Simulation summary

Within LAK on r2SCAN geometries, a Zn atom (bonded to 4 O; 3.24 Å from the defect) at an O vacancy (charge +2; the missing O was bonded to 2 In and 2 Zn; nearest metals In at 2.4 Å, Zn at 2.5 Å, Zn at 2.7 Å, In at 2.8 Å and Zn at 2.9 Å) in amorphous In-Zn-O with In:Zn = 1:2 (remark: such values missed their lab check; a learned potential made the glass; includes a lasting rearrangement of the glass) is found to have a QCC C_Q for Zn-67 of 27.3 MHz. Within HSE06 on r2SCAN geometries, a Zn atom (bonded to 4 O; 3.51 Å from the defect) at an O vacancy (charge 0; the missing O was bonded to 1 Ga and 3 Zn; nearest metals Ga at 1.4 Å, Zn at 1.7 Å, Zn at 1.7 Å, Zn at 2.3 Å and Zn at 3.3 Å) in amorphous In-Ga-Zn-O (In:Ga:Zn = 1:1:2) (remark: such values missed their lab check; a learned potential made the glass) is found to have a QCC C_Q for Zn-67 of 19.8 MHz. A Zn atom (with a share of the trapped electrons; neighbours O at 1.95, 2.09 and 2.14 Å; H at 2.18 Å; nearest metal Ga at 2.47 Å; 2.08 Å from the defect) at an O vacancy holding one H (charge -1; as H on metal; the missing O was bonded to 2 Ga and 1 Zn; nearest metals Ga at 1.9 Å, Zn at 2.1 Å, Ga at 2.6 Å, Zn at 3.0 Å and Zn at 3.1 Å) in amorphous Ga-Zn-O with Ga:Zn = 1:1 was studied in LAK on r2SCAN geometries (remark: such values missed their lab check; a learned potential made the glass; metals trap two of the electrons), where its QCC C_Q for Zn-67 equals 39.8 MHz and its EFG asymmetry parameter η equals 0.68. A Zn atom (bonded to 5 O; to 4 O without the defect; 2.64 Å from the defect) at interstitial H (charge -1; as a hydroxyl; nearest metals Zn at 2.2 Å, Zn at 2.4 Å, Zn at 2.5 Å, Zn at 2.5 Å and Zn at 2.6 Å) in amorphous In-Zn-O with In:Zn = 1:3 was studied in LAK on r2SCAN geometries (remark: such values missed their lab check; a learned potential made the glass; it may ionize in a larger cell; metals trap two of the electrons, and in HSE06 such forms are almost never as stable as charge +1), where its QCC C_Q for Zn-67 equals -24.7 MHz. A Zn atom (bonded to 4 O; 3.06 Å from the defect) at an O vacancy (charge 0; the missing O was bonded to 1 In, 2 Ga and 1 Zn; nearest metals In at 1.6 Å, Ga at 1.6 Å, Ga at 2.7 Å, Zn at 3.1 Å and Ga at 3.2 Å) in amorphous In-Ga-Zn-O (In:Ga:Zn = 3:2:1) was studied in LAK on r2SCAN geometries (remark: such values missed their lab check; a learned potential made the glass; the structure isn't a minimum in HSE06), where its QCC C_Q for Zn-67 equals 39.1 MHz. Within HSE06 on r2SCAN geometries, a Zn atom (bonded to 4 O at 1.87 to 2.30 Å) in amorphous In-Ga-Zn-O (In:Ga:Zn = 2:1:3) (defect-free, quenched sample 5) (remark: such values missed their lab check; a learned potential made the glass) is found to have a QCC C_Q for Zn-67 of 38.2 MHz. A Zn atom (bonded to 4 O; 3.14 Å from the defect) at interstitial H (charge +1; as a hydroxyl; nearest metals Ga at 2.3 Å, Zn at 2.3 Å, Ga at 2.6 Å, Ga at 2.7 Å and Ga at 2.8 Å) in amorphous Ga-Zn-O with Ga:Zn = 5:1 was studied in LAK on r2SCAN geometries (remark: such values missed their lab check; a learned potential made the glass; includes a lasting rearrangement of the glass), where its QCC C_Q for Zn-67 equals 13.1 MHz. A Zn atom (bonded to 4 O; 2.78 Å from the defect) at an O vacancy holding one H (charge +1; as H on metal; the missing O was bonded to 3 In; nearest metals In at 2.0 Å, In at 2.1 Å, In at 2.3 Å, Zn at 2.8 Å and Ga at 3.3 Å) in amorphous In-Ga-Zn-O (In:Ga:Zn = 3:1:1) was studied in LAK on r2SCAN geometries (remark: such values missed their lab check; a learned potential made the glass; includes a lasting rearrangement of the glass), where its QCC C_Q for Zn-67 equals 20.8 MHz. Within r²SCAN, a Zn atom (bonded to 4 O; 3.97 Å from the defect) at interstitial H (charge -1; as H on metal; nearest metals Ga at 1.6 Å, Zn at 1.8 Å, Zn at 3.0 Å, Ga at 3.4 Å and Ga at 3.4 Å) in amorphous Ga-Zn-O with Ga:Zn = 2:1 (remark: such values missed their lab check; a learned potential made the glass; usually not the lowest form at this charge) is found to have a QCC C_Q for Zn-67 of 18.0 MHz and an EFG asymmetry parameter η of 0.37. Within HSE06 on r2SCAN geometries, a Zn atom (bonded to 4 O; 3.73 Å from the defect) at an O vacancy (charge 0; the missing O was bonded to 4 Zn; nearest metals Zn at 1.6 Å, Zn at 1.7 Å, Zn at 1.7 Å, Zn at 2.0 Å and Zn at 3.1 Å) in amorphous Ga-Zn-O with Ga:Zn = 1:5 (remark: such values missed their lab check; a learned potential made the glass) is found to have a QCC C_Q for Zn-67 of 14.0 MHz. A Zn atom (bonded to 4 O; to 5 O without the defect; 2.54 Å from the defect) at an O vacancy (charge 0; the missing O was bonded to 1 Ga and 3 Zn; nearest metals Ga at 1.4 Å, Zn at 1.7 Å, Zn at 1.8 Å, Zn at 2.5 Å and Zn at 3.5 Å) in amorphous In-Ga-Zn-O (In:Ga:Zn = 1:3:6) was studied in r²SCAN (remark: such values missed their lab check; a learned potential made the glass), where its QCC C_Q for Zn-67 equals 13.8 MHz and its EFG asymmetry parameter η equals 0.43. Within HSE06 on r2SCAN geometries, a Zn atom (bonded to 5 O; to 4 O without the defect; 2.73 Å from the defect) at an O vacancy holding two H (charge +2; as one H on metal and a hydroxyl; the missing O was bonded to 1 In and 2 Zn; nearest metals Zn at 1.9 Å, Zn at 2.0 Å, In at 2.2 Å, Zn at 2.7 Å and Zn at 3.1 Å) in amorphous In-Ga-Zn-O (In:Ga:Zn = 5:1:6) (remark: such values missed their lab check; a learned potential made the glass) is found to have a QCC C_Q for Zn-67 of 15.8 MHz. Within LAK on r2SCAN geometries, a Zn atom (bonded to 4 O; 3.00 Å from the defect) at an O vacancy holding one H (charge -1; as H on metal; the missing O was bonded to 3 In; nearest metals In at 1.9 Å, In at 2.0 Å, In at 2.7 Å, Zn at 3.0 Å and Zn at 3.1 Å) in amorphous In-Zn-O with In:Zn = 2:1 (remark: such values missed their lab check; a learned potential made the glass; it may ionize in a larger cell; metals trap two of the electrons, and in HSE06 such forms are almost never as stable as charge +1) is found to have a QCC C_Q for Zn-67 of -17.7 MHz. A Zn atom (bonded to 4 O; 3.96 Å from the defect) at an O vacancy (charge +2; the missing O was bonded to 1 In and 3 Zn; nearest metals Zn at 2.0 Å, Zn at 2.2 Å, Zn at 2.5 Å, In at 2.6 Å and In at 3.3 Å) in amorphous In-Zn-O with In:Zn = 1:5 was studied in HSE06 on r2SCAN geometries (remark: such values missed their lab check; a learned potential made the glass), where its QCC C_Q for Zn-67 equals -24.1 MHz. A Zn atom (bonded to 5 O at 1.97 to 2.27 Å) in amorphous In-Ga-Zn-O (In:Ga:Zn = 5:1:3) (defect-free, quenched sample 6) was studied in r²SCAN (remark: such values missed their lab check; a learned potential made the glass; the sign means little, as η is near 1), where its QCC C_Q for Zn-67 equals 18.2 MHz and its EFG asymmetry parameter η equals 0.94. A Zn atom (bonded to 4 O; 3.00 Å from the defect) at interstitial H (charge -1; as a hydroxyl; nearest metals Ga at 2.3 Å, Zn at 2.5 Å, Zn at 3.0 Å, In at 3.2 Å and Zn at 3.4 Å) in amorphous In-Ga-Zn oxide (In:Ga:Zn = 1:3:2) was studied in LAK on r2SCAN geometries (remark: such values missed their lab check; a learned potential made the glass; metals trap two of the electrons, and in HSE06 such forms are almost never as stable as charge +1), where its QCC C_Q for Zn-67 equals 21.4 MHz. A Zn atom (bonded to 4 O; 3.92 Å from the defect) at interstitial H (charge -1; as a hydroxyl; nearest metals Ga at 2.3 Å, Ga at 2.5 Å, Ga at 2.5 Å, Ga at 2.9 Å and In at 3.3 Å) in amorphous In-Ga-Zn-O (In:Ga:Zn = 1:4:1) was studied in HSE06 on r2SCAN geometries (remark: such values missed their lab check; a learned potential made the glass; metals trap two of the electrons, and in HSE06 such forms are almost never as stable as charge +1; includes a lasting rearrangement of the glass), where its QCC C_Q for Zn-67 equals -15.8 MHz. A Zn atom (bonded to 4 O; 2.58 Å from the defect) at interstitial H (charge +1; as a hydroxyl; nearest metals Zn at 2.6 Å, In at 2.6 Å, In at 2.7 Å, Zn at 2.9 Å and Ga at 3.2 Å) in amorphous InGaZnO4 (cooled at 270 K/ps) was studied in r²SCAN (remark: such values missed their lab check; a learned potential made the glass; includes a lasting rearrangement of the glass), where its QCC C_Q for Zn-67 equals -13.3 MHz and its EFG asymmetry parameter η equals 0.55. A Zn atom (bonded to 5 O at 1.93 to 2.18 Å) in amorphous In-Ga-Zn oxide (In:Ga:Zn = 1:2:1) (defect-free, quenched sample 8) was studied in HSE06 on r2SCAN geometries (remark: such values missed their lab check; a learned potential made the glass), where its QCC C_Q for Zn-67 equals -18.1 MHz. A Zn atom (bonded to 4 O and 1 H; to 5 O without the defect; 1.68 Å from the defect) at interstitial H (charge -1; as H on metal; nearest metals Zn at 1.7 Å, Zn at 1.7 Å, In at 3.2 Å, In at 3.2 Å and Zn at 3.5 Å) in amorphous In-Ga-Zn-O (In:Ga:Zn = 2:1:2) was studied in LAK on r2SCAN geometries (remark: such values missed their lab check; a learned potential made the glass; usually not the lowest form at this charge), where its QCC C_Q for Zn-67 equals -18.4 MHz. Within r²SCAN, a Zn atom (bonded to 4 O; 2.31 Å from the defect) at interstitial H (charge +1; as a hydroxyl; nearest metals Zn at 2.3 Å, Zn at 2.5 Å, Ga at 2.6 Å, Zn at 2.8 Å and Ga at 2.9 Å) in amorphous Ga-Zn-O with Ga:Zn = 1:2 (remark: such values missed their lab check; a learned potential made the glass; includes a lasting rearrangement of the glass; the sign means little, as η is near 1) is found to have a QCC C_Q for Zn-67 of 18.3 MHz and an EFG asymmetry parameter η of 0.99. A Zn atom (bonded to 4 O; 2.53 Å from the defect) at interstitial H (charge +1; as a hydroxyl; nearest metals Zn at 2.5 Å, Zn at 2.5 Å, In at 2.6 Å, Zn at 2.9 Å and Zn at 2.9 Å) in amorphous In-Zn oxide (In:Zn = 1:1) was studied in r²SCAN (remark: such values missed their lab check; a learned potential made the glass), where its QCC C_Q for Zn-67 equals -23.4 MHz and its EFG asymmetry parameter η equals 0.47. A Zn atom (neighbours O at 1.94, 2.04 and 2.06 Å; H at 1.62 Å; nearest metal In at 3.02 Å; 1.62 Å from the defect) at an O vacancy holding one H (charge -1; as H on metal; the missing O was bonded to 1 In, 1 Ga and 2 Zn; nearest metals Ga at 2.0 Å, Zn at 2.1 Å, Zn at 2.1 Å, In at 2.5 Å and Ga at 3.3 Å) in amorphous In-Ga-Zn-O (In:Ga:Zn = 3:1:2) was studied in LAK on r2SCAN geometries (remark: such values missed their lab check; a learned potential made the glass; it may ionize in a larger cell; metals trap two of the electrons, and in HSE06 such forms are almost never as stable as charge +1), where its QCC C_Q for Zn-67 equals 25.8 MHz and its EFG asymmetry parameter η equals 0.60. Within r²SCAN, a Zn atom (bonded to 4 O at 1.94 to 2.02 Å) (the higher in coupling of 2 such) in amorphous In-Ga-Zn-O (In:Ga:Zn = 1:1:4) (defect-free, quenched sample 6) (remark: such values missed their lab check; a learned potential made the glass) is found to have a QCC C_Q for Zn-67 of 23.5 MHz and an EFG asymmetry parameter η of 0.20.